* aminated m-HfO₂(001) surface with bridging NH₂ and bridging OH coverages of 3.8 and 3.8 nm⁻², respectively, O atom (bonded to H and C, and to Hf of the surface; accepting an H bond from N, donating an H bond to O) of intact adsorbed iPrOH, surface coverage 0.95 nm⁻²: HSE06 ΔSCF on r²SCAN+rVV10 geometries (remark: its lab check passed, but had no case like this; the surface is metastable, as it has a lower form) O 1s binding energy (referenced to the vacuum level of the adsorbate-free surface, calibrated to one measured line) 537.72 eV, XPS chemical shift of O 1s from the substrate component 3.03 eV
* gas-phase protolysis NbCp(CO)4 + HCl → NbCl(CO)4 + CpH: transition-state theory with Eckart tunneling on PBE0-D3(BJ)//ωB97X-D3(BJ) (remark: the same calculation in ωB97M-V missed its lab check on rates; a lower saddle may exist) log10 rate constant (cm3 molecule-1 s-1, 100 °C, high-P limit) -33.1, log10 rate constant (cm3 molecule-1 s-1, 200 °C, high-P limit) -28.9, log10 rate constant (cm3 molecule-1 s-1, 300 °C, high-P limit) -26.2, log10 rate constant (cm3 molecule-1 s-1, 400 °C, high-P limit) -24.2
* SiH₂Cl₂* → SiH₂Cl* + Cl* on NiSi₂(111), Si-terminated, 5.2 CH₂CHCH₂ nm⁻² precoverage, 1.15 nm² surface supercell: harmonic transition-state theory on r²SCAN+rVV10//rev-vdW-DF2 (remark: the same calculation in rev-vdW-DF2 missed its lab check on clean surfaces' barriers; the surface itself rearranges; the layer has a lower arrangement that the search missed; the layer rearranges into a higher form than its reference, and a lower one may exist; the search may have missed a lower arrangement of the layer; the barrier may be too low, as DFT didn't follow the whole path) log10 k_fwd (s⁻¹) at 200 °C -3.4, log10 k_fwd (s⁻¹) at 300 °C -0.5, log10 k_fwd (s⁻¹) at 400 °C 1.5, log10 of the site-normalized backward rate constant in s⁻¹ at unit coverages, 300 °C -5.3
* hydroxylated α-cristobalite SiO₂(101) (single silanols, 4.9 OH/nm²), band of the free O-H stretch of hydrogen-bonded OH2 bonded to Y (one mode per cell) at the reacting site before the step Y-O-H* + HfCl4 → Y-O-HfCl3* + HCl (earlier: YCp3 binds at O-H and loses Cp as CpH, then H2O replaces the grafted group's Cp with OH, releasing CpH (twice)), 1.6 nm² supercell: rev-vdW-DF2 (remark: one OH had gained or lost an atom beforehand, which the equation doesn't show) d_avg of the bonds involved in the stretching mode 0.973 angstrom